Calculated properties

Calculations on orthorhombic YInN₂ (Pmma) with DFT-HSE06 yield a κ_L along a at 300 K (HSE06, BTE) of 24.49 W/mK, a lattice contribution to the thermal conductivity along b at 300 K (Boltzmann transport, HSE06 hybrid functional) of 15.40 W/mK, a lattice thermal cond. κ_latt ∥ c (T = 300 K, HSE06, Boltzmann eq.) of 11.88 W/mK, a phonon mean free path at 50% cumulative lattice thermal conductivity at 300 K (BTE, HSE06) of 104.0 nm, an average lattice thermal conductivity without isotope scattering at 300 K from the Boltzmann transport equation using HSE06 of 17.28 W/mK and a HSE06-BTE ratio of four-phonon to total scattering for heat-conducting modes at T = 300 K of 10.0 %.
Calculations on tetragonal Hg₂CdZnS₄ (I4̄2m) (temperature: 300, mass of: Hg, mass: 89.0) with Boltzmann equation in r2SCAN, with Hg's mass set to 89 yield a Tr(κ_ph)/3 at T = 300 K from the phonon Boltzmann equation at the r2SCAN level, with one atomic species assigned a different mass of 1.51 W/mK, a maximum directional κ_L at 300 K from the r2SCAN phonon Boltzmann transport equation with one element's mass modified of 1.61 W/mK, a minimum over directions of the lattice thermal conductivity κ_l at 300 K from r2SCAN Boltzmann transport with mass substitution on one element of 1.30 W/mK, a ratio of maximum to minimum directional lattice thermal conductivity at 300 K from the Boltzmann transport equation with r2SCAN and an altered atomic mass for one element of 1.24, a r2SCAN BTE isotope-pure κ_ph at T = 300 K, averaged over directions, with one element assigned a different mass of 1.52 W/mK and a r²SCAN BTE mode-averaged phonon linewidth normalized by frequency at 300 K with mass substitution on one element of 3.56 %.